r²SCAN gives SiIn (space group F-43m) (remark: doubtful: it includes the strain energy of another functional's geometry) a formation energy of 0.46 eV per atom.

PET-OMat-S (machine-learned potential) gives Pb3In2S6 (space group P3m1) (remark: doubtful: it includes the strain energy of another functional's geometry) a formation energy of -0.39 eV per atom.

GGA-PBEsol predicts that K2TaNbO6 (space group Amm2) has a formation energy of -2.70 eV per atom.

rSCAN predicts that SiGe2Sb4 (space group P21/m) (remark: doubtful: it includes the strain energy of another functional's geometry) has a formation energy of 0.34 eV per atom.